Simulation summary

β-gallium oxide [#12], Si substitutional on Ga complexed with a Ca substitutional on Ga, q = +1, S = 1/2, 4-fold and 6-fold coordinated Ga sites with mean O–Ga distances of 1.84 and 2.00 Å, approximate C1 symmetry by DD-PBE0 on HSE06 geometries => summed spin population Σρ(Ca) 0.00 electrons, summed spin population Σρ(Ga) -0.01 electrons, summed spin population Σρ(O) 1.02 electrons, summed spin population Σρ(Si) 0.00 electrons